Calculated properties

Au2ReBr6 in C2/m
functional: r²SCAN+rVV10
mean atomic volume: 29.0 Å3/atom

barium nickel tungstate in Fm-3m
functional: r²SCAN
bulk modulus: 145 GPa

Rb2SiH6 in Fm-3m
functional: HSE
calculated minimum vertical gap between the valence and conduction bands: 3.66 eV

Mn3VO6 in R3
functional: r²SCAN+U
formation energy from the elements: -2.15 eV per atom

Lu2CuPS2 in C2/m
functional: HSE
calculated band gap Eg: 0.85 eV

Co2Sb5Te in C2/m
functional: r²SCAN
crystallographic density Dx: 7.47 g/cm3
decomposition energy (negative if stable): 43 meV/atom
E_coh per atom: 3.16 eV per atom
N(EF): 0.29 per eV per atom

YIrPb in P-62m
functional: r²SCAN
total magnetic moment per atom: 0.00 Bohr magnetons per atom

ordered inverse spinel magnesium orthotitanate
functional: r²SCANh
mean atomic volume: 10.6 Å3/atom

MgF2·4H2O in I4/m
functional: GW (G₀W₀@r²SCAN)
calculated band gap Eg: 9.91 eV

MnCrOF5 in P1
functional: r²SCAN+rVV10
maximum local moment m_max: 3.25 Bohr magnetons
magnetisation μ0M: 0.00 T
energy change from FM to the most stable non-FM ordering: -4 meV per magnetic atom

Pd5Br2Cl8 in P-1
functional: r²SCAN+rVV10
total magnetic moment per atom: 0.00 Bohr magnetons per atom

Ti4SiC5 in I4/m
functional: GGA-PBE
formation energy from the elements: -0.42 eV per atom